Calculated properties

Task: estimate the r²SCAN molecular dynamics result for the recoil ejection of TiCl from the surface of Cl/TiN(100) at a coverage of 1.4 atoms/nm² on the initially bare surface (TiCl launched as a whole with 8.739 eV along the outward normal, its Ti having 5 bonds to surface N and lying 2.35 Å below the outermost atom, 0.71 nm² surface cell, T = 0 K, single trajectory).
Answer: vertical displacement of TiCl at 13.2 fs 0.580 Å, vertical displacement of TiCl at 24.17 fs 1.02 Å, vertical displacement of TiCl at 38.94 fs 1.53 Å, vertical displacement of TiCl at 58.43 fs 2.05 Å, vertical displacement of TiCl at 80.88 fs 2.51 Å and vertical displacement of TiCl at 111.76 fs 3.00 Å

Task: estimate the rev-vdW-DF2 on r²SCAN+rVV10 geometries result for isolated Sc atom on free-standing monolayer h-BN with a 55-77 Stone-Wales defect (remark: not checked against measurements; the highest hop lies on one face, not in the crossing).
Answer: through-sheet diffusion barrier from the deepest site 3.32 eV

Task: estimate the r2SCAN meta-GGA result for a complex of hydrogen with silicon-site carbon close to where HfO₂ meets (001)-oriented Si (3.2 Å into the silicon from its upper (001) interface with HfO₂ (interface 1)) (remark: one site in one model; not checked against measurements).
Answer: binding energy of H relative to a free H atom (positive if bound), charge state 0 before and after binding 2.01 eV

Task: estimate the RPBE on r²SCAN geometries result for dissolved W in HfC (Fm-3m) (rich limits set by the pure elements or spontaneous vacancies, ignoring other compounds) (remark: the same calculation in r2SCAN missed its lab check; this route is in doubt).
Answer: Q (V_Hf mechanism, equilibrium, Hf-rich, from the most stable site) 12.44 eV and activation energy for Hf-vacancy-mediated diffusion at equilibrium under C-rich conditions, referenced to the most stable site 11.32 eV

Q: What does HSE06 hybrid DFT give for the Zr_Hf-S_O complex in monoclinic hafnium oxide (No. 14) (charge -1, spin 1/2, on the O site with 3 Hf at a mean 2.08 Å, about C1 symmetry, nucleus: O with 3 Hf at 2.13 to 2.25 Å and 1 Zr at 2.18 Å, 2.18 Å from the atom with the most spin)?
A: The oxygen-17 hyperfine interaction tensor eigenvalue closest to zero is 6.10 MHz, the oxygen-17 hyperfine interaction tensor eigenvalue with the middle absolute value is 8.65 MHz, the largest-magnitude principal value of the ¹⁷O hyperfine tensor is -11.2 MHz and the core-polarization contribution to the ¹⁷O isotropic hyperfine coupling constant is 2.86 MHz.

Q: What does rev-vdW-DF2 give for N2H4 adsorbed on Rh(111) precovered with 3.0 PF3 per nm² (1.01 nm² cell) (remark: this method missed its lab check on clean surfaces)?
A: The adsorption energy, with more negative values meaning stronger binding is -1.82 eV and the ΔE_ads relative to the clean surface (positive = weaker adsorption) is -0.25 eV.

Task: estimate the LAK on r²SCAN geometries result for a Zn atom (bonded to 4 O; 3.08 Å from the defect) at interstitial H (charge +1; as a hydroxyl; nearest metals In at 2.6 Å, Zn at 2.7 Å, In at 2.8 Å, In at 2.8 Å and Ga at 2.9 Å) in amorphous In-Ga-Zn oxide (In:Ga:Zn = 5:1:6) (remark: such values missed their lab check; a learned potential made the glass).
Answer: electric quadrupole interaction constant C_Q(⁶⁷Zn) 9.2 MHz

Q: What does r2SCAN meta-GGA give for the Liᵢ-Cu_Zn complex in zinc oxide (charge 0, atom: O with 1 Cu at 1.85 Å, 3 Zn at 1.99 to 2.02 Å and 1 Li at 2.17 Å, 1.8 Å from the defect)?
A: The QTAIM atomic charge of O in the ground state is -1.25 e and the shift in the QTAIM atomic charge of O from its value in the defect-free crystal is 0.02 e.

Task: estimate the rev-vdW-DF2 result for CH₂CHCH₂ on the Si-terminated PtSi(011) surface (axes b < a < c) with a precoverage of 12.7 Pt per nm² (supercell area of 1.58 nm²) (remark: this method missed its lab check on clean surfaces; the surface itself rearranges; the layer rearranges into a lower form than its reference; the layer has a lower arrangement that the search missed; the layer is metastable).
Answer: formation energy relative to CH₄(g) and H₂(g) 1.84 eV

Task: estimate the RPBE ΔSCF on r²SCAN+rVV10 geometries result for a surface Si atom (bonded to Si and 4 Ti, and to 2 C and Co of the adsorbate; level with the adsorbate-free surface's top heavy atom) beside intact adsorbed dicobalt hexacarbonyl tert-butylacetylene on bare C54-TiSi2(001) (coverage 0.64 per nm²) (remark: its lab check passed, but had no case like this; the thin slab distorts; the surface is metastable, as it has a lower form; partly dissociated, with a bond stretched by over 18%).
Answer: Si 2p3/2 core-level binding energy (CLBE, Fermi-level reference, aligned to one measured peak) 99.74 eV and Si 2p3/2 BE shift from the substrate signal 0.66 eV

Q: What does rev-vdW-DF2 give for gaseous Fe(C5Me5)(C4H4N) (C4H4N has SMILES c1cc[n-]c1) (from the crystal with space group P21/c, Z = 4 per primitive cell, ordered model of the disordered structure)?
A: The μ is 2.43 D, the lowest harmonic frequency is 24 cm⁻¹, the average Fe–N bond length is 2.032 Å and the average Fe–C bond length is 2.030 Å.

Q: What does r2SCAN meta-GGA give for an O atom (neighbours Ga at 1.94 Å (which has 4 O), Ga at 2.00 Å (4 O), In at 2.16 Å (6 O), In at 2.52 Å (6 O); 1.98 Å from the defect) at an O vacancy (charge 0; the missing O was bonded to 1 In and 2 Ga; nearest metals In at 1.6 Å, Ga at 1.8 Å, Ga at 2.1 Å, In at 2.9 Å and In at 3.6 Å) in amorphous In-Ga-Zn oxide (In:Ga:Zn = 2:3:1) (remark: not checked against measurements; a learned potential made the glass; with the core hole its sign may differ)?
A: The initial-state contribution to the O 1s binding energy shift from the average over O atoms in the defect-free film is 0.56 eV and the initial-state contribution to the O 1s binding energy shift, referenced to the same atom with no defect present is 0.71 eV.

Task: estimate the DD-r²SCAN result for a missing C atom complexed with vanadium substituting for Si in 4H-silicon carbide (at h-C and h-Si lattice sites, total magnetization 2 μB for q = +1 and 1 μB for q = 0) (remark: the spin is unsure).
Answer: donor level (+/0) above Ev 1.62 eV and donor level (+/0) below Ec 1.88 eV

Task: estimate the optB88-vdW//rev-vdW-DF2 result for the reaction SiCl4* → SiCl3* + Cl* on Si-terminated MnP-type RhSi(011) (axes b < a < c) precovered with 3.8 CH2CHCH2 per nm² (supercell area of 1.58 nm²) (remark: the same calculation in rev-vdW-DF2 missed its lab check on clean surfaces' barriers; counts from the reactant's rearranged layer; the top may be too high, as its layer is in a higher form than the reactant's; the barrier may be too low, as DFT didn't follow the whole path).
Answer: Ea,app (from the gas-phase reactant) 1.44 eV

Task: estimate the r2SCAN meta-GGA result for a Zn atom (bonded to 4 O at 1.91 to 2.03 Å) in amorphous oxide of In and Zn in the atomic ratio 2:1 (pristine, quenched model 8) (remark: such values missed their lab check; a learned potential made the glass).
Answer: electric quadrupole interaction constant C_Q(⁶⁷Zn) 21.4 MHz and quadrupole asymmetry parameter η 0.51

Task: estimate the r2SCAN meta-GGA result for carbon substituting for oxygen together with added hydrogen near the amorphous SiO₂/amorphous InGaZnO₄ interface (a-InGaZnO₄ side of interface 1, d = 1.7 Å) (remark: one site in one model; a metastable level in HSE06; includes a wider rearrangement of the stack; the same calculation in HSE06 missed its lab check).
Answer: (+2/+1) charge transition level above the a-InGaZnO₄ VBM 1.41 eV